DFT results

* MgBi2O6 (P4_2/mnm, no. 136), sulfur dopant on an oxygen site (SO) (site 1 of 2), site fraction 1/24: DFT-HSE06 (remark: doubtful: it includes the strain energy of another functional's geometry) ΔE_sub 3.03 eV